C11b MoSi2 bicrystal with W-for-Mo substitution at its (112)[1-10] symmetric tilt boundary, solute concentration per unit boundary area: 1.22 nm⁻²
functional: RPBE
remark: not checked against measurements; the solute's site lies off the boundary plane
segregation energy relative to the equivalent site in bulk MoSi2 (negative if bound), most stable site: -0.03 eV